compound; system; theory; remark; result
amorphous Al2O3 with 7.2 OH per 100 Å² of surface; "reaction O-H* + MoCl5 → O-MoCl4* + HCl at a full inhibitor layer of CF3C2H4SH (bound by CF3C2H4SH + OH* → C3H4SF3* + H2O; 2.7 per nm²), less one molecule per cell,, A = 1.11 nm² per cell"; optB88-vdW//r2SCAN+rVV10; "not checked against measurements; an unconfirmed saddle; one patch of a glass that a learned potential made; the slab has a lower form"; "ΔETS (vs. separated reactants) -0.48 eV; Ea from the adsorbed state 1.56 eV; ETS(inhibited) − ETS(uninhibited), each at its best site 0.75 eV"
pristine TiN(100); "reaction RuCp2 → C10H9Ru* + H* (by C-H scission, with the H going to the surface's N; RuCp2 = bis(cyclopentadienyl)ruthenium) at a full inhibitor layer of acetic acid (bound by AcOH → C2H3O2* + ½ H2; 5.6 per nm²), A = 1.78 nm² per cell"; r2SCAN+rVV10; "not checked against measurements; a higher saddle may lie on the way"; "ΔETS (vs. separated reactants) 3.12 eV; Ea from the adsorbed state 3.67 eV; ETS(inhibited) − ETS(uninhibited), each at its best site 2.88 eV"
amorphous SiO2 with 4.1 OH per 100 Å² of surface; "reaction O-[C4H12NSi]* + MoCl5 → O-MoCl4* + [C4H12NSi]Cl at a full inhibitor layer of bis(dimethylamino)dimethylsilane (bound by SiMe2(NMe2)2 + H* → SiC4H12N* + C2H7N; 2.1 per nm²), less one molecule per cell,, A = 1.45 nm² per cell"; rev-vdW-DF2//r2SCAN+rVV10; "not checked against measurements; one patch of a glass that a learned potential made; the reference layer relaxed to a lower form; the slab has a lower form"; "ΔETS (vs. separated reactants) 1.51 eV; Ea from the adsorbed state 2.19 eV; ΔEr for forming the adsorbed products from the non-interacting reactants -0.23 eV; overall reaction energy, separated reactants to separated products 0.23 eV"
bare Ru(0001) slab; "reaction Ru(EtCp)2 → C14H17Ru* + H* (by C-H scission; Ru(EtCp)2 = bis(ethylcyclopentadienyl)ruthenium) at a full inhibitor layer of diethyl disulfide (bound by Et2S2 → 2 C2H5S*; 2.5 per nm²), A = 1.57 nm² per cell"; rev-vdW-DF2//r2SCAN+rVV10; "not checked against measurements; an unconfirmed saddle; the inhibitors move aside, over an unknown barrier"; "ΔETS (vs. separated reactants) 0.50 eV; Ea from the adsorbed state 0.99 eV; ETS(inhibited) − ETS(uninhibited), each at its best site 2.33 eV"
hydroxylated m-ZrO2(-111) surface (4.5 bridging OH/nm²); "reaction O-H* + Ru(EtCp)2 → O-Ru(EtCp)* + EtCpH (Ru(EtCp)2 = bis(ethylcyclopentadienyl)ruthenium) at a full inhibitor layer of bis(dimethylamino)dimethylsilane (bound by SiMe2(NMe2)2 + H* → SiC4H12N* + C2H7N; 2.3 per nm²), less one molecule per cell,, A = 1.33 nm² per cell"; ωB97M-V//r2SCAN+rVV10; not checked against measurements; "ΔETS (vs. separated reactants) 1.75 eV; Ea from the adsorbed state 3.09 eV; ETS(inhibited) − ETS(uninhibited), each at its best site 0.74 eV; ΔEr for forming the adsorbed products from the non-interacting reactants 0.85 eV; overall reaction energy, separated reactants to separated products 1.05 eV"
amorphous Si40O40N18C10H14 cell representing SiOCN with 11 at.% H; reaction Si-O + NH3 → Si-NH2 + H-O of one molecule with one Si-O bond, at one 1.68 Å bond picked for a low transition state, with the attacked Si bonded to 2 O, 1 N and 1 C, and the leaving O to 2 Si at an angle of 153° to the bond; r2SCAN+rVV10; "barely checked against measurements; the glass is a bond-switching model; probably about 0.2 eV too low, to judge by coupled cluster on molecules; the highest of 2 saddles"; transition-state energy relative to the gas-phase molecule and pristine glass 0.49 eV
glassy phosphosilicate network of composition Si32P4O74 with 0.125 P atoms per Si; reaction P-O + H2 → P-H + H-O of one molecule with one P-O bond, attack on the P of one PO4 unit, at a 1.58 Å bond selected for a low-lying product, leaving O shared by 1 P and 1 Si at an angle of 147°; r2SCAN+rVV10; "barely checked against measurements; the glass is a bond-switching model; probably about 0.2 eV too low, to judge by coupled cluster on molecules; the highest of 2 saddles; the H passes by way of another atom; a higher saddle may lie on the way"; "transition-state energy relative to the gas-phase molecule and pristine glass 2.09 eV; energy barrier relative to the most stable pre-reaction complex at the bond 2.13 eV"
amorphous Si3N4 with 4.3 NH2 and 4.3 NH per nm²; "reaction N-H* + HfCp2Cl2 → N-Hf(C5H5)2Cl* + HCl (HfCp2Cl2 = dichlorobis(cyclopentadienyl)hafnium) at a full inhibitor layer of acetic acid (bound by AcOH + NH2* → C2H3O2* + NH3; 4.3 per nm²), less one molecule per cell,, 1.16 nm² cell"; ωB97M-V//r2SCAN+rVV10; "not checked against measurements; its edge-sharing tetrahedra may be unusually reactive; one patch of a glass that a learned potential made; the slab has a lower form"; "ΔETS (vs. separated reactants) 1.84 eV; Ea from the adsorbed state 3.04 eV; ETS(inhibited) − ETS(uninhibited), each at its best site 1.88 eV; overall reaction energy, separated reactants to separated products 0.70 eV"
hydrogenated amorphous silicon carbon nitride (SiCN:H) with 21 at.% H (model composition Si46N32C26H28); reaction Si-C + NH3 → Si-NH2 + H-C of one molecule with one Si-C bond, for one representative 1.9 Å Si–C bond, attacked Si coordinated by 2 N and 2 C, leaving C by 2 H and 2 Si, at 107°, 110° and 112° to the breaking bond; r2SCAN+rVV10; "barely checked against measurements; the glass is a bond-switching model; this glass's gap and easiest reactions may be those of defects; probably about 0.2 eV too low, to judge by coupled cluster on molecules; the highest of 2 saddles; a higher saddle may lie on the way"; transition-state energy relative to the gas-phase molecule and pristine glass 2.52 eV
bare Mo(110) slab; "reaction [C4H9S]* + Ru(EtCp)2 → EtCp* + [C4H9S]Ru(EtCp) (Ru(EtCp)2 = bis(ethylcyclopentadienyl)ruthenium) at a full inhibitor layer of butanethiol (bound by BuSH → C4H9S* + ½ H2; 5.9 per nm²), A = 1.54 nm² per cell"; optB88-vdW//r2SCAN+rVV10; "not checked against measurements; a structure isn't fully relaxed; an inhibitor lifts off the surface, over an unknown barrier; from a constrained structure, not a true saddle"; "ΔETS (vs. separated reactants) 8.45 eV; Ea from the adsorbed state 9.10 eV"
a-HfO2 with 6.7 F/nm²; "reaction BuSH → SBu* + H* (by S-H scission; BuSH = butanethiol), A = 1.19 nm² per cell"; optB88-vdW//r2SCAN+rVV10; "r2SCAN+rVV10 missed its lab check on barriers; one patch of a glass that a learned potential made; the slab has a lower form"; ΔETS (vs. separated reactants) -0.51 eV
bare W(110) slab; "reaction [C4H12NSi]* + Mo(NMe2)4 → NMe2* + [C4H12NSi]Mo(NMe2)3* (Mo(NMe2)4 = tetrakis(dimethylamido)molybdenum) at a full inhibitor layer of bis(dimethylamino)dimethylsilane (bound by SiMe2(NMe2)2 → SiC4H12N* + C2H6N*; 1.3 per nm²), A = 1.48 nm² per cell"; r2SCAN+rVV10; "not checked against measurements; from a constrained structure, not a true saddle"; "ΔETS (vs. separated reactants) 3.10 eV; Ea from the adsorbed state 3.77 eV"